Within HSE06 (relaxed in HSE06) + transition-state theory with r²SCAN prefactors, interstitial H in a-InGaZnO$_4$ cooled at a rate of 270 K ps⁻¹ (independent structural model 4 with 168 atoms) (remark: a learned potential made the glass; the activation energy is too high, to judge by measurements) is found to have a log10 of the Arrhenius prefactor of the diffusivity in cm²/s for charge +1 between 100 and 400 °C of -1.7.
interstitial H in amorphous Ga-Zn oxide (Ga:Zn = 1:5) (150-atom sample no. 1) was studied in r²SCAN + transition-state theory (remark: a learned potential made the glass; the activation energy is too high, to judge by measurements), where its log10 of the Arrhenius prefactor of the diffusivity in cm²/s for charge +1 between 100 and 400 °C equals -0.6.
oxygen vacancy (V_O) in amorphous indium gallium zinc oxide with In:Ga:Zn = 3:1:1 (independent structural model 6 with 168 atoms) was studied in HSE06 (relaxed in HSE06) + transition-state theory with r²SCAN prefactors (remark: a learned potential made the glass; not checked against measurements), where its log10 of the Arrhenius prefactor of the diffusivity in cm²/s for charge +2 between 100 and 400 °C equals 0.4.